Simulation summary

We ran scalar-relativistic r2SCAN on an isolated neutral Cu–Hg atom pair (most stable electronic state found) and found that its highest occupied orbital eigenvalue ε_H at 0.35 Å is -3.64 eV, its highest occupied orbital eigenvalue ε_H at 0.4 Å is -3.66 eV, its highest occupied orbital eigenvalue ε_H at 0.45 Å is -3.71 eV, its highest occupied orbital eigenvalue ε_H at 0.5 Å is -3.32 eV, its highest occupied orbital eigenvalue ε_H at 0.6 Å is -3.33 eV and its highest occupied orbital eigenvalue ε_H at 0.7 Å is -3.95 eV.

We ran scalar-relativistic r2SCAN on an isolated neutral Mn–Ni atom pair (most stable electronic state found) and found that its highest occupied orbital eigenvalue ε_H at 0.25 Å is -6.31 eV, its highest occupied orbital eigenvalue ε_H at 0.3 Å is -5.46 eV, its highest occupied orbital eigenvalue ε_H at 0.35 Å is -4.45 eV, its highest occupied orbital eigenvalue ε_H at 0.4 Å is -5.13 eV, its highest occupied orbital eigenvalue ε_H at 0.45 Å is -4.73 eV and its highest occupied orbital eigenvalue ε_H at 0.5 Å is -4.60 eV.